Simulation summary

Task: estimate the r2SCAN+rVV10 result for the etch step (*O)SiF3 + CF3(g) → *O• + SiF3(CF3)(g) (CF3• breaking the last Si-O back bond, from the Si side; once the site has reacted with 1 HF) on a-SiO2 with an areal fluorine density of 4.1×10¹⁴ cm⁻² (four-coordinate silicon site, initial bond distances 1.56, 1.56 and 1.57 Å to fluorine and 1.60 Å to oxygen, 1.45 nm² cell) (remark: this method missed its lab check on barriers; one patch of a glass that a learned potential made; one site of one small amorphous model; semilocal DFT tends to lower or remove radicals' barriers; the surface is metastable, as it has a lower form).
Answer: barrier height measured from the adsorbed state 2.86 eV, relative energy of the transition state, with the separated reactants as zero 2.48 eV, reverse activation barrier relative to the adsorbed products 0.16 eV and effective barrier including desorption, defined as the largest rise from any state to a later state 3.05 eV

Q: What does r2SCAN+rVV10 give for the etch step Cl(g) → Cl (on its neighbour Si), with the surface's Si-Si parted (the first reaction of Cl• near the Si-Si dimer bond of (*O)(*Si)(*SiCl)SiCl; O inserted in one of its back bonds) on Si(100)-(2×1) passivated with one Cl per dimer atom (two per dimer) (A = 1.18 nm² per surface cell) (remark: this method missed its lab check on barriers; another bond may react more easily; no saddle was found; semilocal DFT tends to lower or remove radicals' barriers)?
A: The energy barrier from the start of the reaction path is 0.00 eV.